C4 Cu1 Ga1 N1 P3 (R3m) was studied in DFT-PBEsol (remark: doubtful: it relaxed to a cell whose proportions differ from the given one's by over 8%), where its static k value equals 5.

YK2BiSeS3 (Pm) (on the lattice of YTl2BiSeS3) was studied in DFT-r2SCAN, where its static k value equals 23.

YScF6 (Fm-3m) was studied in DFT-PBEsol, where its static k value equals 7.

Within DFT-r2SCAN, LuAlNb₂O₈ (lutetium aluminum niobium oxide) (Cm) is found to have a static k value of 17.

Within DFT-PBEsol, MgCdZn₂S₄ (magnesium cadmium zinc sulfide) (Cm) is found to have a static k value of 9.

Within DFT-r2SCAN, Al4 C1 O4 (Cmc2₁) ((001)-plane biaxial strain: -0.5%) is found to have a static k value of 6.

Within DFT-r2SCAN, Ca4 Cs2 K1 Rb1 Sb4 (I4mm) (uniaxial strain ε = -0.5% along [100]) is found to have a static k value of 11.

Within DFT-PBEsol, Cs₃K₂AuSb₂ (cesium potassium gold antimonide) (R-3m) ((0001)-plane biaxial strain: -1.2%) is found to have a static k value of 14.